CrYSeO₆ (space group P3̄1c) was studied in r2SCAN+U, where its root-mean-square displacement of oxygen along the c axis at 298 K equals 0.078 Å and its u_rms,⊥c(O, 298 K) equals 0.073 Å.

VMn₂O₅ (space group C2/c) was studied in r2SCAN+U, where its rms displacement of Mn along the a axis at 298 K equals 0.072 Å, its root-mean-square displacement of manganese atoms along b at 298 K equals 0.077 Å, its root-mean-square displacement of manganese along the c axis at 298 K equals 0.089 Å, its rms displacement of V along the a axis at 298 K equals 0.063 Å, its root-mean-square displacement of vanadium atoms along b at 298 K equals 0.066 Å and its root-mean-square displacement of vanadium along the c axis at 298 K equals 0.071 Å.

SrMgCo(PO4)2 (space group P-1) was studied in r2SCAN+U, where its rms displacement of Co along the a axis at 298 K equals 0.083 Å, its root-mean-square displacement of cobalt atoms along b at 298 K equals 0.089 Å, its root-mean-square displacement of cobalt along the c axis at 298 K equals 0.080 Å, its rms displacement of P along the a axis at 298 K equals 0.068 Å, its root-mean-square displacement of phosphorus atoms along b at 298 K equals 0.088 Å and its root-mean-square displacement of phosphorus along the c axis at 298 K equals 0.078 Å.

Within r2SCAN meta-GGA, PdBi₂Li₈O₁₀ (space group C2/m) is found to have an rms displacement of Pd along the a axis at 298 K of 0.073 Å, a root-mean-square displacement of palladium atoms along b at 298 K of 0.085 Å, a root-mean-square displacement of palladium along the c axis at 298 K of 0.064 Å, an rms displacement of O along the a axis at 298 K of 0.089 Å, a root-mean-square displacement of oxygen atoms along b at 298 K of 0.094 Å and a root-mean-square displacement of oxygen along the c axis at 298 K of 0.095 Å.

Bi₂TbO₄I (space group P4/mmm) was studied in r2SCAN meta-GGA, where its root-mean-square displacement of terbium along the c axis at 298 K equals 0.089 Å, its u_rms,⊥c(Tb, 298 K) equals 0.070 Å, its root-mean-square displacement of bismuth along the c axis at 298 K equals 0.078 Å, its u_rms,⊥c(Bi, 298 K) equals 0.075 Å, its root-mean-square displacement of oxygen along the c axis at 298 K equals 0.095 Å and its u_rms,⊥c(O, 298 K) equals 0.080 Å.

Within r2SCAN meta-GGA, ZnBaGe (space group P6₃/mmc) is found to have a root-mean-square displacement of barium along the c axis at 298 K of 0.108 Å, a u_rms,⊥c(Ba, 298 K) of 0.107 Å, a root-mean-square displacement of zinc along the c axis at 298 K of 0.107 Å, a u_rms,⊥c(Zn, 298 K) of 0.101 Å, a root-mean-square displacement of germanium along the c axis at 298 K of 0.127 Å and a u_rms,⊥c(Ge, 298 K) of 0.091 Å.

Within r2SCAN+rVV10, SrSb2F12 (space group P-1) is found to have an rms displacement of F along the a axis at 298 K of 0.134 Å, a root-mean-square displacement of fluorine atoms along b at 298 K of 0.133 Å and a root-mean-square displacement of fluorine along the c axis at 298 K of 0.136 Å.

Sm₄Si₂O₇S₃ (space group I4₁/amd) was studied in r2SCAN meta-GGA, where its root-mean-square displacement of sulfur along the c axis at 298 K equals 0.096 Å and its u_rms,⊥c(S, 298 K) equals 0.106 Å.

Within r2SCAN+rVV10, Y₂CBr₂ (space group R3̄m) is found to have a root-mean-square displacement of yttrium along the c axis at 298 K of 0.090 Å, a u_rms,⊥c(Y, 298 K) of 0.077 Å, a root-mean-square displacement of carbon along the c axis at 298 K of 0.098 Å, a u_rms,⊥c(C, 298 K) of 0.084 Å, a root-mean-square displacement of bromine along the c axis at 298 K of 0.096 Å and a u_rms,⊥c(Br, 298 K) of 0.099 Å.

Within r2SCAN+U, NbCrO₄ (space group I4₁md) is found to have a root-mean-square displacement of chromium along the c axis at 298 K of 0.053 Å, a u_rms,⊥c(Cr, 298 K) of 0.060 Å, a root-mean-square displacement of niobium along the c axis at 298 K of 0.056 Å, a u_rms,⊥c(Nb, 298 K) of 0.073 Å, a root-mean-square displacement of oxygen along the c axis at 298 K of 0.067 Å and a u_rms,⊥c(O, 298 K) of 0.074 Å.

YCaAsSe (space group R3m) was studied in r2SCAN+rVV10, where its root-mean-square displacement of selenium along the c axis at 298 K equals 0.082 Å and its u_rms,⊥c(Se, 298 K) equals 0.084 Å.

Mn₃Cd₂O₈ (space group C2/m) was studied in r2SCAN+U, where its rms displacement of O along the a axis at 298 K equals 0.078 Å, its root-mean-square displacement of oxygen atoms along b at 298 K equals 0.074 Å and its root-mean-square displacement of oxygen along the c axis at 298 K equals 0.074 Å.